rev-vdW-DF2//r2SCAN+rVV10 gives initially bare α-quartz SiO2(0001), closed by siloxane bridges, after adsorbing 3.5 HBr per nm² (1.44 nm² cell) (remark: a rebuilt layer, which a real surface needn't reach) a ΔE$_{vac}$ vs. the unmodified surface (referenced to the potential deep in the slab) of -0.62 eV. HSE06 ΔSCF on r2SCAN+rVV10 geometries predicts that a surface O atom (bonded to Ga, and to Si of the adsorbate; 0.4 Å above the adsorbate-free surface's top heavy atom) beside reacted SiH3(NMe2) (split into C2H8NSi (on O and Zn) and H (on Ga)) on bare amorphous InGaZnO4 (coverage 0.86 per nm²) (remark: its lab check passed, but had no case like this; one small patch, and a learned potential made the glass; other products may be lower) has an E$_B$(O 1s) (adsorbate-free surface E$_{vac}$ = 0, calibrated to one experimental line) of 537.20 eV and an O 1s CLS relative to the substrate component of 1.15 eV. rev-vdW-DF2//r2SCAN+rVV10 gives HNMe2 adsorbed on fluorinated bixbyite In2O3(111), with 3.4 bridging F per nm² (molecularly adsorbed at 0.56 per nm²) (remark: not checked against measurements) an electronic adsorption energy ΔE$_{ads}$, exothermic negative of -1.40 eV. optB88-vdW//rev-vdW-DF2 gives decomposition of adsorbed RuO(OH) to adsorbed RuO and adsorbed OH on the Ru(10$\bar{1}$5) surface (remark: the same calculation in rev-vdW-DF2 missed its lab check; the barrier may be too low, as DFT didn't follow the whole path) an activation energy from the adsorbed reactant of 0.28 eV. r2SCAN with half a core hole gives an O atom (neighbours Ga at 2.01 Å (which has 5 O), In at 2.18 Å (6 O), In at 2.18 Å (5 O), In at 2.19 Å (6 O); 3.07 Å from the defect) at an O vacancy (charge +2; the missing O was bonded to 3 In and 1 Ga; nearest metals Ga at 1.9 Å, In at 2.3 Å, In at 2.5 Å, In at 2.5 Å and In at 3.4 Å) in amorphous In-Ga oxide (In:Ga = 3:1) (remark: such values missed their lab check; a learned potential made the glass; includes a lasting rearrangement of the glass) a defect-induced shift of the same atom's O K-edge onset of -0.24 eV and a shift in the center of gravity of the O K-edge absorption relative to the same atom without the defect of 0.35 eV. LAK + Boltzmann transport with a constant mean free path gives InNi$_2$La [Pmma] (r2SCAN-optimized geometry with lattice parameters b < a < c) (remark: the same calculation in r2SCAN missed its lab check) a n$_H$(295 K) from the magnitude of the mean Hall coefficient of 25.5 ×10²² cm⁻³ and a carrier Hall mobility normalised to a mean free path of 1 nm at 295 K of 0.141 cm²/Vs. rev-vdW-DF2//r2SCAN+rVV10 gives the reaction BH3(g) → BH2* + H* (dissociative adsorption) at the two atoms of one dimer (bare Ge and bare Ge) on clean germanium (001) 2×1 surface under an equibiaxial in-plane strain of −1.5% (surface cell area 2.48 nm²) (remark: not checked against measurements) an E$_{ads}$ before reaction (negative = bound) of -1.17 eV. PBE0-D3(BJ)//ωB97X-D3(BJ) predicts that the gas-phase protolysis Co(acac)2 + HCl → Co(acac)Cl + Hacac (Hacac: acetylacetone (enol), acac: acetylacetonate) (remark: the same calculation in ωB97M-V missed its lab check on transition metals' reaction enthalpies) has a Δ$_r$H(298 K) of 29.6 kJ mol⁻¹. RPBE on r2SCAN+rVV10 geometries predicts that one Ti atom on free-standing monolayer 1T-PtSe2 with one Pt vacancy (remark: the same calculation in r2SCAN+rVV10 missed its lab check; may not be converged; the atom pulls one of the sheet's from its place; a much deeper state that heals the lattice may be missing) has an E$_{sheet}$ + E$_{free}$ atom − E$_{sheet}$+atom at the most stable site of 9.58 eV. r2SCAN+rVV10 gives a rutile TiO$_2$ supercell (8 formula units) with 3 Ge substituting for Ti (one quasi-random realization, no residual stress) (remark: not checked against measurements) an E − [0.625 E(rutile TiO$_2$) + 0.375 E(rutile GeO$_2$)] of 63.7 meV per formula unit. DFT-r2SCAN predicts that a regular Ge-O bond near the interface of GeO2 on Ge(001) (1.4 Å into the amorphous GeO2 from interface 1, total charge 0, reaction: Ge-O + HF → Ge-F + H-O) (remark: one path at one site in one model; may include a change elsewhere in the stack; the bonds that change differ from those named; more than one step, with one saddle converged; not checked against measurements) has a backward barrier of 0.56 eV. RPBE//rev-vdW-DF2 gives the reaction AlHCl* → AlH* + Cl* on Al/Sc-terminated Al3Sc(111) (remark: this method puts whole depositions too far uphill) a reaction energy with each species adsorbed separately of 0.22 eV.